Simulation summary

monoclinic Nb4Ru5Ni (space group C2/m, monoclinic) by PET-OMat-S (machine-learned potential) => G_VRH 80.74 GPa, Young's modulus (Voigt–Reuss–Hill average) 216.6 GPa, ν_VRH 0.342, polycrystalline longitudinal sound velocity 5.777 km s⁻¹, polycrystalline shear wave velocity 2.833 km s⁻¹, ΘD (elastic) 380.4 K
tetragonal CsK2InBr4 (space group I4/mmm, tetragonal) by PET-OMAD-S (machine-learned potential) => G_VRH 6.55 GPa, Young's modulus (Voigt–Reuss–Hill average) 17.11 GPa, elastic modulus C11 35.23 GPa, elastic modulus C12 3.85 GPa, elastic modulus C13 4.53 GPa, elastic modulus C33 36.52 GPa
In2S5 (space group C2/m) by PET-MAD-S 1.6+D3(BJ) (machine-learned potential) => G_VRH 12.32 GPa, Young's modulus (Voigt–Reuss–Hill average) 31.35 GPa, highest zone-center phonon frequency of the computed cell 385.4 cm^-1, ν_VRH 0.273
monoclinic Li3Lu3Se5S (space group Cm, monoclinic) by hybrid DFT (HSE06) => G_VRH 28.97 GPa, Young's modulus (Voigt–Reuss–Hill average) 71.84 GPa, LiLuS2–LiLuSe2 mixing energy (R-3m endmembers as reference) 3.391 meV/atom, ν_VRH 0.240, polycrystalline longitudinal sound velocity 3.699 km s⁻¹, polycrystalline shear wave velocity 2.164 km s⁻¹
Na2LaYTe2S2 (space group P2/m) by DFT (PBEsol) => G_VRH 21.23 GPa, Young's modulus (Voigt–Reuss–Hill average) 52.73 GPa, highest zone-center phonon frequency of the computed cell 230.4 cm^-1, ν_VRH 0.242, polycrystalline longitudinal sound velocity 3.802 km s⁻¹, polycrystalline shear wave velocity 2.219 km s⁻¹
monoclinic Sr5Ca2 (space group C2/c, monoclinic) by PET-OMAD-S (machine-learned potential) => G_VRH 6.64 GPa, Young's modulus (Voigt–Reuss–Hill average) 17.06 GPa, ν_VRH 0.284, polycrystalline longitudinal sound velocity 2.948 km s⁻¹, polycrystalline shear wave velocity 1.619 km s⁻¹, ΘD (elastic) 147.3 K
orthorhombic CaPdAs2 (space group Cmcm, orthorhombic) by PET-OMat-S (machine-learned potential) => G_VRH 23.24 GPa, Young's modulus (Voigt–Reuss–Hill average) 63.47 GPa, ν_VRH 0.365, polycrystalline longitudinal sound velocity 4.345 km s⁻¹, polycrystalline shear wave velocity 2.001 km s⁻¹, ΘD (elastic) 242.5 K
tetragonal Hg2MgZnSe4 (space group I-4, tetragonal) by DFT (r2SCAN) => G_VRH 17.76 GPa, Young's modulus (Voigt–Reuss–Hill average) 47.95 GPa, highest zone-center phonon frequency of the computed cell 289.8 cm^-1, HgZnSe2–HgMgSe2 mixing energy (I-42d endmembers as reference) 2.744 meV/atom, ν_VRH 0.350, polycrystalline longitudinal sound velocity 3.513 km s⁻¹
monoclinic HfSn2S2Se4 (space group C2/m, monoclinic) by rVV10 => G_VRH 16.54 GPa, Young's modulus (Voigt–Reuss–Hill average) 42.53 GPa, ν_VRH 0.286
perovskite GdVO3 by PET-OMat-S (machine-learned potential) (remark: not the ground state) => G_VRH 64.11 GPa, Young's modulus (Voigt–Reuss–Hill average) 171.9 GPa, ν_VRH 0.341, polycrystalline longitudinal sound velocity 6.098 km s⁻¹, polycrystalline shear wave velocity 2.999 km s⁻¹, ΘD (elastic) 438.7 K
Mg3HgSSe3 (space group Pm) by MACE-MPA-0 (machine-learned potential) => G_VRH 16.23 GPa, Young's modulus (Voigt–Reuss–Hill average) 43.55 GPa, ν_VRH 0.341, polycrystalline longitudinal sound velocity 4.030 km s⁻¹, polycrystalline shear wave velocity 1.978 km s⁻¹, ΘD (elastic) 220.1 K
monoclinic Zr4Ir4Fe3Co (space group P2/m, monoclinic) by MACE-MPA-0 (machine-learned potential) => G_VRH 75.27 GPa, Young's modulus (Voigt–Reuss–Hill average) 199.3 GPa, highest zone-center phonon frequency of the computed cell 303.8 cm^-1, ZrIrCo–ZrIrFe mixing energy (Imma endmembers as reference) -1.903 meV/atom, ν_VRH 0.324, polycrystalline longitudinal sound velocity 4.929 km s⁻¹
tetragonal Zr6PdIn (space group I4/mmm, tetragonal) by PET-OMat-S (machine-learned potential) => G_VRH 32.33 GPa, Young's modulus (Voigt–Reuss–Hill average) 87.12 GPa, elastic modulus C11 108.7 GPa, elastic modulus C12 82.68 GPa, elastic modulus C13 88.12 GPa, elastic modulus C33 127.6 GPa
monoclinic GaScAlN2P (space group Cm, monoclinic) by PET-OMAD-S (machine-learned potential) => G_VRH 45.09 GPa, Young's modulus (Voigt–Reuss–Hill average) 120.2 GPa, highest zone-center phonon frequency of the computed cell 687.6 cm^-1, ν_VRH 0.333, polycrystalline longitudinal sound velocity 6.952 km s⁻¹, polycrystalline shear wave velocity 3.478 km s⁻¹
rhombohedral Co3Pt3Ni (space group R3m, rhombohedral) by MACE-MPA-0 (machine-learned potential) => G_VRH 88.16 GPa, Young's modulus (Voigt–Reuss–Hill average) 234.1 GPa, elastic modulus C11 390.5 GPa, elastic modulus C12 175.4 GPa, elastic modulus C13 143.4 GPa, elastic modulus C33 343.1 GPa
tetragonal RbAgI2 (space group I-4m2, tetragonal) by SevenNet-0 (machine-learned potential) => G_VRH 4.60 GPa, Young's modulus (Voigt–Reuss–Hill average) 12.36 GPa, elastic modulus C11 22.53 GPa, elastic modulus C12 6.48 GPa, elastic modulus C13 9.91 GPa, elastic modulus C33 21.69 GPa
Pd4MnPt5Ni4 (space group Amm2) by MACE-MPA-0 (machine-learned potential) => G_VRH 73.18 GPa, Young's modulus (Voigt–Reuss–Hill average) 195.7 GPa, highest zone-center phonon frequency of the computed cell 236.8 cm^-1, ν_VRH 0.337, polycrystalline longitudinal sound velocity 4.598 km s⁻¹, polycrystalline shear wave velocity 2.277 km s⁻¹
Pb4SnSe5 (space group C2/m) by PET-MAD-S 1.6 (machine-learned potential) => G_VRH 22.70 GPa, Young's modulus (Voigt–Reuss–Hill average) 58.77 GPa, ν_VRH 0.294, polycrystalline longitudinal sound velocity 3.194 km s⁻¹, polycrystalline shear wave velocity 1.724 km s⁻¹, ΘD (elastic) 186.1 K
tetragonal Pt3AuPd2Cu6 (space group I4mm, tetragonal) by PET-OMat-S (machine-learned potential) => G_VRH 47.18 GPa, Young's modulus (Voigt–Reuss–Hill average) 129.4 GPa, highest zone-center phonon frequency of the computed cell 221.8 cm^-1, Pt2PdCu3–Au2PdCu3 mixing energy (P4/mmm endmembers as reference) -5.430 meV/atom, ν_VRH 0.371, polycrystalline longitudinal sound velocity 4.104 km s⁻¹
cubic LaYRhCu (space group F-43m, cubic) by PET-OMAD-S (machine-learned potential) => G_VRH 19.47 GPa, Young's modulus (Voigt–Reuss–Hill average) 54.13 GPa, elastic modulus C11 112.4 GPa, elastic modulus C12 67.12 GPa, elastic modulus C44 17.60 GPa, ν_VRH 0.390
monoclinic BaSr2Te3 (space group C2/c, monoclinic) by MACE-MPA-0 (machine-learned potential) => G_VRH 20.71 GPa, Young's modulus (Voigt–Reuss–Hill average) 51.20 GPa, highest zone-center phonon frequency of the computed cell 130.7 cm^-1, ν_VRH 0.236, polycrystalline longitudinal sound velocity 3.531 km s⁻¹, polycrystalline shear wave velocity 2.075 km s⁻¹
LaAg4In8 (space group C2/m) by PET-MAD-S 1.6 (machine-learned potential) => G_VRH 20.09 GPa, Young's modulus (Voigt–Reuss–Hill average) 54.53 GPa, ν_VRH 0.358
tetragonal Gd4MnFe3Si4 (space group I-42m, tetragonal) by MACE-MPA-0 (machine-learned potential) => G_VRH 48.34 GPa, Young's modulus (Voigt–Reuss–Hill average) 121.5 GPa, highest zone-center phonon frequency of the computed cell 353.0 cm^-1, GdMnSi–GdFeSi mixing energy (P4/nmm endmembers as reference) 4.190 meV/atom, ν_VRH 0.257, polycrystalline longitudinal sound velocity 4.483 km s⁻¹
monoclinic La6CN2O3 (space group C2/m, monoclinic) by MACE-MPA-0 (machine-learned potential) => G_VRH 61.24 GPa, Young's modulus (Voigt–Reuss–Hill average) 155.1 GPa, ν_VRH 0.266